Simulation summary

Task: estimate the DFT-LDA result for rock-salt MgO with 4 B for Mg and 2 Mg vacancies in 16 formula units (lowest arrangement found, stress-free, space group Cm, pseudocubic axes a ≤ b ≤ c) (remark: not checked against measurements; the rock-salt cell is partly reconstructed; includes local shifts around the defects).
Answer: mean Mg polar displacement ⟨u_a⟩ 0.084 angstrom, average Mg polar off-centering along b 0.124 angstrom, avg. Mg polar shift ∥ c 0.212 angstrom and polarization estimated from nominal ionic charges 65.9 μC/cm2